{"compound": "TiLaGe", "space_group": "P4/nmm, no. 129", "system": "(100) face, 4.1 Å thin film", "method": "r²SCAN", "remark": "doubtful: it includes the strain energy of another functional's geometry", "surface energy σ [J/m^2]": 1.19}
{"compound": "4H-Ge", "system": "substitutional titanium impurity (Ti_Ge) (site 2 of 2), sublattice concentration 1/32", "method": "rev-vdW-DF2", "remark": "doubtful: it includes the strain energy of another functional's geometry", "ΔE_sub [eV]": 1.34}